DFT results

Q: What does HSE06 ΔSCF on r²SCAN+rVV10 geometries give for an O atom (bonded to S) of intact adsorbed MeSO3H on dried amorphous SiO$_{2}$ surface with strained, exposed Si and a free OH density of 1.4 nm⁻² (adsorption density 0.69 nm⁻²) (remark: its lab check passed, but had no case like this; one small patch, and a learned potential made the glass; the surface is metastable, as it has a lower form; at best metastable, as a reacted form is lower)?
A: The O 1s BE (vs. E$_{vac}$ of the adsorbate-free surface, one-point calibration to experiment) is 539.02 eV and the oxygen 1s core-electron binding energy shift (ΔCEBE) from the same level in the substrate is 0.86 eV.